DFT results

Task: estimate the r²SCAN+rVV10 result for RbNa$_2$Ag$_3$As$_2$ (space group R-3m).
Answer: ΔE$_{hull}$ 0.0 meV atom⁻¹, atomization energy per atom 2.72 eV atom⁻¹ and ρ 5.17 g/cm3